ZrPt5 in Cmmm, #65 was studied in HSEsol, where its density of states within about 0.2 eV of the Fermi level equals 0.498 states/eV per atom. Cu3Al5 in Pmm2 was studied in PBEsol, where its density of states within about 0.2 eV of the Fermi level equals 0.337 states/eV per atom. ZrHfMo in P3m1 was studied in r2SCAN+rVV10, where its density of states within about 0.2 eV of the Fermi level equals 0.924 states/eV per atom. Within PBEsol, BiAuOSe in Cmme, #67 is found to have a density of states within about 0.2 eV of the Fermi level of 0.033 states/eV per atom, a shear modulus (Hill average) of 29.50 GPa, a Young's modulus (Hill average) of 79.51 GPa, a Poisson's ratio (Hill average) of 0.348, a longitudinal speed of sound in a polycrystal of 3.408 km/s and a transverse speed of sound in a polycrystal of 1.647 km/s. ZrAu4Ag in C2/m, #12 was studied in optB88-vdW (remark: doubtful: the cells may differ in a second way, such as a distortion that only some of them made, so their differences needn't come from the stated change), where its density of states within about 0.2 eV of the Fermi level equals 0.465 states/eV per atom. ScRhPdCd in F-43m, #216 was studied in HSE06, where its density of states within about 0.2 eV of the Fermi level equals 0.459 states/eV per atom and its mean Fermi velocity equals 4.525 10⁵ m/s. BaGa4Si3 in P4/mmm was studied in AM05, where its density of states within about 0.2 eV of the Fermi level equals 0.324 states/eV per atom. Within PBEsol, Rh3PtGa2 in P2/m, #10 is found to have a density of states within about 0.2 eV of the Fermi level of 0.686 states/eV per atom. Au2HgPbTe4 in I-42m (on the lattice of Au2HgGeTe4) was studied in HSE06, where its density of states within about 0.2 eV of the Fermi level equals 0.155 states/eV per atom. Within r2SCAN, Ti3NbPd2 in P4/mmm, #123 is found to have a density of states within about 0.2 eV of the Fermi level of 1.171 states/eV per atom, a shear modulus (Hill average) of 33.59 GPa, a Young's modulus (Hill average) of 93.94 GPa, an elastic constant C11 of 184.5 GPa, an elastic constant C12 of 170.9 GPa and an elastic constant C13 of 112.6 GPa. Ga3AlBi3As in Pm was studied in r2SCAN, where its density of states within about 0.2 eV of the Fermi level equals 0.056 states/eV per atom. Within PBEsol, Pt2Ge in I4/mmm is found to have a density of states within about 0.2 eV of the Fermi level of 0.267 states/eV per atom, a mean Fermi velocity of 10.37 10⁵ m/s, a Drude plasma energy (mean over directions) of 7.017 eV, a Drude plasma energy (in the basal plane) of 5.825 eV, a Drude plasma energy (along c) of 8.936 eV and a resistivity times mean free path, ρλ (mean over directions) of 11.09 10⁻¹⁶ Ω m². IrPd3In4 in P4/mmm, #123 was studied in WC, where its density of states within about 0.2 eV of the Fermi level equals 0.328 states/eV per atom. TaRuZnNi in Pmmm was studied in SCAN, where its density of states within about 0.2 eV of the Fermi level equals 0.570 states/eV per atom and its mean Fermi velocity equals 3.339 10⁵ m/s. Within HSE06, ScZrF6 in Fm-3m, #225 is found to have a density of states within about 0.2 eV of the Fermi level of 0.547 states/eV per atom, a shear modulus (Hill average) of 27.74 GPa, a Young's modulus (Hill average) of 75.69 GPa, an elastic constant C11 of 244.3 GPa, an elastic constant C12 of 17.56 GPa and an elastic constant C44 of 4.56 GPa. Within SCAN+rVV10, MgRh5 in R32, #155 (under an applied pressure of 12 GPa) is found to have a density of states within about 0.2 eV of the Fermi level of 1.237 states/eV per atom. Within vdW-DF3-opt2, W2PtIr in Amm2, #38 is found to have a density of states within about 0.2 eV of the Fermi level of 0.755 states/eV per atom. HgTlF6 in P-1 was studied in r2SCAN+D3(BJ), where its density of states within about 0.2 eV of the Fermi level equals 0.587 states/eV per atom. NbCrN in P4/nmm was studied in LDA, where its density of states within about 0.2 eV of the Fermi level equals 0.372 states/eV per atom. Within r2SCAN, BaLaRuO4 in I4mm, #107 is found to have a density of states within about 0.2 eV of the Fermi level of 0.276 states/eV per atom, a spin polarisation near the Fermi level of -91.37 % and a largest spin moment on one atom of 0.659 μB. RuNiCu in P3m1, #156 was studied in HSE06, where its density of states within about 0.2 eV of the Fermi level equals 0.701 states/eV per atom and its mean Fermi velocity equals 5.026 10⁵ m/s. NiAgCu3 in R3m, #160 was studied in HSE06, where its density of states within about 0.2 eV of the Fermi level equals 0.248 states/eV per atom, its spin polarisation near the Fermi level equals -9.91 % and its largest spin moment on one atom equals 1.168 μB. Within HSE06, SrAu2P in I-4m2 is found to have a density of states within about 0.2 eV of the Fermi level of 0.409 states/eV per atom and a mean Fermi velocity of 4.662 10⁵ m/s. Within AM05, NbZr3C2N2 in Cmmm, #65 (at the lattice parameters of HfZr3C2N2) is found to have a density of states within about 0.2 eV of the Fermi level of 0.326 states/eV per atom.